Simulation summary

The band of the twist of CH2 bonded to C and N (3 modes per cell) at the reacting site after the step N-H* + Hf(NEtMe)4 → N-Hf(NEtMe)3* + HNEtMe on NH<sub>2</sub>-terminated α-cristobalite SiO<sub>2</sub>(101) (4.9 NH<sub>2</sub>/nm²) (lateral cell size 1.6 nm²) was studied in PBEsol (remark: not checked against measurements; one of several forms of this termination; the product may have lower forms; rough, from few k-points), where its absolute IR intensity A per cell (E ∥ surface, both directions summed) equals 10 km/mol.

Within DD-r²SCAN, C on O's site in beta-Ga2O3 (C2/m) (on the O site with 3 Ga neighbours at a mean 1.87 Å, net spin 0 μB at charge +2 and 1 μB at charge +1, in a metastable form at charge +2) (remark: one charge is never the lowest (negative U); a lower electronic state was found; such values missed their lab check) is found to have a lattice relaxation energy in charge state +2, starting from the relaxed structure of charge state +1 of 1.52 eV, a Huang–Rhys factor in charge state +2, starting from the geometry of charge state +1 of 42, an effective vibrational energy ħΩ of the charge +2 state along the +2/+1 configuration coordinate of 32 meV, a lattice relaxation energy in charge state +1, starting from the relaxed structure of charge state +2 of 1.69 eV, a Huang–Rhys factor in charge state +1, starting from the geometry of charge state +2 of 45 and an effective vibrational energy ħΩ of the charge +1 state along the +2/+1 configuration coordinate of 34 meV.

Within r2SCAN, H_i in low-density a-InGaZnO<sub>4</sub> (ρ = 4.75 g/cm³) (H sitting 1.55 Å from the Ga it is bonded to, first O neighbour of H at 2.73 Å, defect in the -1 charge state) (remark: a learned potential made the glass; this method's wavenumbers just missed their lab check) is found to have a highest-frequency H vibrational mode (harmonic) of 1958 1/cm and a Q<sub>B</sub>(H) of -0.39 e.

Within ωB97X-D3(BJ), the transition state of the gas-phase reaction Si(CH3)3(NHSi(CH3)3) + cyclo[OSiH2OSiH2OSiH2] → Si(CH3)3(NHSiH2OSiH2OSiH2OSi(CH3)3) (singlet path; second reactant: a molecular model of a siloxane ring of three Si; surface modeled: silica) is found to have a Si···N separation in the nascent bond of 1.80 Å and a Mayer bond order of the incipient Si···N bond of 0.86.

the decomposition of surface-bound Ir(CH<sub>2</sub>CHCH<sub>2</sub>)(CO)<sub>3</sub> to surface-bound Ir(CH<sub>2</sub>CCH<sub>2</sub>)(CO)<sub>3</sub> and hydrogen adatom on Ir(111) was studied in harmonic transition-state theory on rev-vdW-DF2 (remark: this method missed its lab check on barriers; a bond is so stretched that an adsorbate may be little more than its pieces; a ligand is bound by another atom than usual; the barrier may be far too high, as the path may not begin at the reactant's lowest pose; it probably has a faster way to split), where its log10 of the rate constant of the forward reaction in s⁻¹ at 200 °C equals 10.2, its log10 of the rate constant of the forward reaction in s⁻¹ at 300 °C equals 10.7 and its log10 of the rate constant of the forward reaction in s⁻¹ at 400 °C equals 11.2.

Within rev-vdW-DF2, zinc replacing one host atom in the outermost plane of the tantalum (110) surface is found to have a height h of Zn above the top atoms of the bare surface of 0.01 Å, an off-center displacement of Zn of 0.01 Å, a d<sub>min</sub>(Zn–Ta) of 2.80 Å, a partial charge on Zn from Bader analysis of -0.46 e and a max. host atom displacement of 0.08 Å.

Within rev-vdW-DF2, the band of the Si-H stretch of SiH bonded to three Si (one mode per cell) at the reacting site before the step Si-H* + Hf(NEtMe)4 → Si-NEtMe* + HfH(NEtMe)3 on Si(100)-(2×1), with one H on each dimer atom (1.2 nm² cell) (remark: not checked against measurements) is found to have an out-of-plane IR intensity per cell of 17 km/mol.

gaseous MoCl3(OEt) (name: trichloro(ethoxo)molybdenum) was studied in binary-encounter-Bethe (BEB) theory on Hartree-Fock orbitals with an ωB97M-V threshold (remark: not checked against measurements; Hartree-Fock's electronic state may differ from DFT's), where its σ<sub>max</sub> (total electron-impact ionization) equals 19.0 Å² and its electron energy at which the ionization cross section peaks equals 78 eV.

Within harmonic transition-state theory on RPBE//rev-vdW-DF2, the surface reaction NH<sub>3</sub>_ads → NH<sub>2</sub>_ads + H_ads on Mo(110) with 6.2 × 10¹⁴ cm⁻² of preadsorbed Br (simulation cell of 1.12 nm² in the surface plane) is found to have a log10 of the rate constant of the forward reaction in s⁻¹ at 200 °C of 2.3, a log10 of the rate constant of the forward reaction in s⁻¹ at 300 °C of 4.1, a log10 of the rate constant of the forward reaction in s⁻¹ at 400 °C of 5.3 and a common logarithm of the rate constant of the back reaction in s⁻¹ per site, at 300 °C and unit coverages of 0.0.

Within ωB97M-V//ωB97X-D3(BJ), the gas-phase dissociation AsHEt⁻ → AsH⁻ + C2H5 (remark: not checked against measurements) is found to have an energy change on dissociation at 0 K of 2.32 eV.

the aqueous cleavage of the Si-O bond of Si(OSi(OH)3)2F-OSi(OH)3 (a cluster model of SiO2) by HF2⁻ (associative pathway, 3 additional explicit waters, etchant concentration 1 mol/L) was studied in ωB97M-V/SMD//B3LYP-D4 (remark: this method missed its lab check), where its electronic energy ΔE of the prereaction complex referenced to the free reactants equals -86.3 kJ mol⁻¹, its TS1 electronic energy relative to infinitely separated reactants (Si-F bond forming, H transferring) equals -41.5 kJ mol⁻¹, its ΔE<sub>el</sub> (separated reactants → INT1 adduct) equals -67.3 kJ mol⁻¹, its electronic energy change from the isolated reactants to transition state 2 (hydrogen transfer) equals -47.6 kJ mol⁻¹, its electronic energy of the second intermediate (adduct) relative to the isolated reactants equals -63.0 kJ mol⁻¹ and its electronic energy of the third saddle point (Si-O breaking) relative to the separated-reactant limit equals -55.2 kJ mol⁻¹.

The initial uptake of MoCl5 after the inhibitor butylphosphonic acid (100 Pa; a layer with a one-molecule gap in each cell wherever it stays) on model W native-oxide surface (amorphous WO<sub>3</sub>, 4.1 OH sites/nm²) with respect to amorphous SiO<sub>2</sub> (4.1 OH sites/nm²) (partial pressure of the precursor: 10 Pa) was studied in transition-state theory on optB88-vdW//r²SCAN+rVV10 (no better than guessing on published processes) (remark: r2SCAN+rVV10 missed its lab check on sticking probabilities; first steps on ideal surfaces, not a film's selectivity; one patch of a glass that a learned potential made; the slab has a lower form; this approach missed its lab check on selectivity; uptake on oxidised W is rough), where its log10(rate on oxidised W / rate on SiO<sub>2</sub>) at 250 °C equals -0.4.

Within ωB97M-V/SMD//B3LYP-D4, the third intermediate in the aqueous cleavage of the Si-N bond of Si(NHSiH3)2F-NHSiH3 (a cluster model of silicon nitride) by H2F3⁻ (3 further explicit waters, etchant at 1 mol/L, associative path; at this point: adduct) is found to have a WBI of the Si–N bond to the leaving group of 0.52, an IAO atomic charge at the Si centre of 1.83 e and a q<sub>IAO</sub>(leaving N) of -0.96 e.

Within r2SCAN, Si at the Rh/SiO<sub>2</sub> coincidence phase boundary, (111) plane of Rh against the O-terminated (0001) plane of α-quartz SiO<sub>2</sub> (areal solute density 1/0.81 nm⁻², commensurate 13:4 surface cells, θ = 13.9°, ε(SiO<sub>2</sub>) = -1.5%, -1.5%) (remark: not checked against measurements; an idealized interface, with no sites tried inside the SiO2; a lower, rearranged form isn't counted) is found to have a segregation energy at the most stable site, relative to a substitutional site in bulk Rh (negative = favorable segregation) of -1.53 eV.

the reaction SiH2Cl* → SiHCl* + H* on Si-terminated TiSi(210) (axes b < c < a) was studied in rev-vdW-DF2, where its Si–H distance in the transition state, breaking bond equals 2.03 Å, its magnitude of the TS imaginary frequency with the slab atoms held fixed equals 702 1/cm, its q<sub>ads</sub>(TS), net Bader charge equals -0.68 e and its ZPVE correction to the forward barrier height equals -0.08 eV.

Within PBEsol, the Σ17 (410)[001] symmetric tilt grain boundary in L12 Al3Sc (remark: not checked against measurements) is found to have a grain-boundary energy, γ<sub>GB</sub> of 0.907 J/m².

the gas-phase ion-pair formation e⁻ + SiHEt3 → SiEt3⁺ + H⁻ + e⁻ was studied in CCSD(T)//ωB97X-D3(BJ) (remark: not checked against measurements), where its thermochemical threshold E<sub>th</sub>(0 K) equals 9.33 eV.

gaseous Te(SiMe3)Cl (name: chloro(trimethylsilyl)tellurium) was studied in binary-encounter-Bethe (BEB) theory on Hartree-Fock orbitals with an ωB97M-V threshold (remark: not checked against measurements), where its electron-impact total ionization cross section (TICS) at 70 eV equals 20.0 Å², its electron-impact total ionization cross section (TICS) at 100 eV equals 18.9 Å², its electron-impact total ionization cross section (TICS) at 200 eV equals 14.3 Å², its electron-impact total ionization cross section (TICS) at 500 eV equals 8.12 Å² and its electron-impact total ionization cross section (TICS) at 1000 eV equals 4.84 Å².

H<sub>3</sub>PO<sub>4</sub>-induced Si–O scission of Si(NH<sub>2</sub>)(OH)<sub>2</sub>-OSiH<sub>3</sub> (SiON cluster model) in water (associative pathway, 3 additional explicit waters, etchant concentration 1 mol/L) was studied in PBE0-D3(BJ)/SMD//B3LYP-D4 (remark: this method missed its lab check; probably overstates the barrier, as another protonated group would leave first), where its free energy of activation ΔG<sub>act</sub> (25 °C, max. rise from reactants or any prior minimum) equals 67.6 kJ mol⁻¹ and its log₁₀(k<sub>TST</sub>/s⁻¹) per bond (25 °C, [etchant] = 1 M) equals 0.9.

Within scalar-relativistic PBE0, an isolated Zn⁰–Lu⁰ atom pair (lowest state found, E(AB) − E(A) − E(B)) (remark: not checked against measurements) is found to have a V(r = 0.35 Å) of 7562.9 eV, a V(r = 0.4 Å) of 5079.9 eV, a V(r = 0.45 Å) of 3537.3 eV, a V(r = 0.5 Å) of 2532.5 eV, a V(r = 0.6 Å) of 1357.9 eV and a V(r = 0.7 Å) of 739.3 eV.

Within rev-vdW-DF2//r²SCAN+rVV10, the reaction HCl(g) → HCl(surface, split or whole) on initially bare rutile TiO2(110), after adsorbing 2.6 HCl per nm² (1.15 nm² cell) (remark: not checked against measurements; sensitive to the slab's thickness) is found to have an average reaction energy from zero to this coverage of -1.19 eV and a ΔE<sub>r</sub> averaged over the coverage interval starting at 1.7 nm⁻² and ending at this coverage of -1.00 eV.

Within ωB97M-V//r²SCAN+rVV10, AlMe3 adsorbed on fluorinated α-Al2O3(0001), with 15.3 bridging F per nm² (coverage 0.73 per nm², intact) (remark: not checked against measurements; counts from the monomer, though the vapour can be largely dimers) is found to have an adsorption energy, negative when adsorption is favourable of -0.43 eV.

Within PBEsol ΔSCF on r²SCAN+rVV10 geometries, a surface Zn atom (bonded to 4 S; 2.0 Å below the surface's top heavy atom; one of 6 alike) of zinc-blende ZnS(110), with one H2S for each top Zn, a third of them split into SH and H (remark: its lab check passed, but had no case like this; the surface is metastable, as it has a lower form; its calibration, in a metal, may not carry over) is found to have a Zn 2p3/2 BE (vs. E<sub>vac</sub>, one-point calibration to experiment) of 1026.57 eV.

the gas-phase silylation Mo(CH2CHCH2)Cp(CO)2 + SiH4 → Mo(CH2CHCH2)(SiH3)(CO)2 + CpH was studied in PBE0-D3(BJ)//ωB97X-D3(BJ) (remark: not checked against measurements; the saddle lies below the separated products), where its singlet TS enthalpy relative to isolated reactants (T = 298 K) equals 217.7 kJ mol⁻¹.